Computed values

| Formula | Case | Functional | Remark | Core-electron binding energy shift ΔCEBE of Ga 2p from the Ga mean in the defect-free film [eV] |
|---|---|---|---|---|
| a-InGaZnO₄ at a low density of 5.53 g/cm³ | Ga atom (neighbours O at 1.91, 1.92, 1.95, 1.97 and 1.99 Å; nearest metal In at 3.09 Å), quenched sample no. 2, free of defects | LAK ΔSCF on r²SCAN geometries | not checked against measurements; a learned potential made the glass | 0.06 |